Computed values

crystal, case, functional, remark, estimated final outward KE of ejected O following a recoil of 11.04 eV [eV], estimated final outward KE of ejected O following a recoil of 12.53 eV [eV]
initially clean TiN(100) surface with O added to a coverage of 8.4 × 10¹⁴ cm⁻², "recoil ejection of O from the surface, oxygen at the very top of the slab, attached through 2 O–Ti bonds, recoiling perpendicularly outward, 0 K, 0.71 nm² cell", r2SCAN molecular dynamics, not checked against measurements, 0.84, 2.77